crystal	space group	case	theory	remark	result
TiZrPb2O6	#160	zirconium-site zinc	HSE06	this charge state isn't settled	distance from the Zn atom to its nearest neighbour, O (charge 0) 2.00 Å; displacement of the Zn atom from the lattice site (charge 0) 0.20 Å; distance from the Zn atom to its nearest neighbour, O (charge -2) 1.99 Å; displacement of the Zn atom from the lattice site (charge -2) 0.17 Å
ceria (CeO2)	-	cerium-site zinc	HSE06	-	distance from the Zn atom to its nearest neighbour, O (charge +1) 2.01 Å; displacement of the Zn atom from the lattice site (charge +1) 0.77 Å; distance from the Zn atom to its nearest neighbour, O (charge 0) 2.02 Å; displacement of the Zn atom from the lattice site (charge 0) 0.59 Å; distance from the Zn atom to its nearest neighbour, O (charge -2) 2.06 Å; displacement of the Zn atom from the lattice site (charge -2) 0.66 Å
rhombohedral YOF	#166	yttrium-site zinc	r²SCAN	this charge state isn't settled	distance from the Zn atom to its nearest neighbour, O (charge +2) 2.00 Å; displacement of the Zn atom from the lattice site (charge +2) 0.62 Å
rutile SnO2	P42/mnm	interstitial Zn	HSE06	-	distance from the Zn atom to its nearest neighbour, O (charge +2) 1.90 Å